Calculated properties

At the r²SCAN+rVV10 level, KNa2AuS2 (Pnnm) shows a potassium 3p occupation number per atom of 6.0, a K 3p-band center vs. VBM (occupied states) of -13.54 eV, a gold 5d occupation number per atom of 9.6, an Au 5d-band center vs. VBM (occupied states) of -3.06 eV, a sulfur 3p occupation number per atom of 5.2 and a S 3p-band center vs. VBM (occupied states) of -1.68 eV. According to r²SCAN+U, ZnMnSn2O6 (R3) has a tin 5p occupation number per atom of 0.9, a Sn 5p-band center vs. VBM (occupied states) of -4.87 eV, an oxygen 2p occupation number per atom of 5.1 and an O 2p-band center vs. VBM (occupied states) of -3.50 eV. According to r2SCAN meta-GGA, monoclinic PtNi2Sc8 (C2/m, No. 12) has a scandium 3d occupation number per atom of 1.9, a barycentre of the filled part of the Sc 3d band referenced to the Fermi energy of -1.38 eV, a nickel 3d occupation number per atom of 8.8, a barycentre of the filled part of the Ni 3d band referenced to the Fermi energy of -2.09 eV, a platinum 5d occupation number per atom of 8.9 and a barycentre of the filled part of the Pt 5d band referenced to the Fermi energy of -4.01 eV. According to r2SCAN meta-GGA, Sr2PtSbO6 (C2/m) has a platinum 5d occupation number per atom of 7.9, a Pt 5d-band center vs. VBM (occupied states) of -2.77 eV, an antimony 5s occupation number per atom of 0.7, a Sb 5s-band center vs. VBM (occupied states) of -8.17 eV, an antimony 5p occupation number per atom of 1.1 and a Sb 5p-band center vs. VBM (occupied states) of -4.90 eV.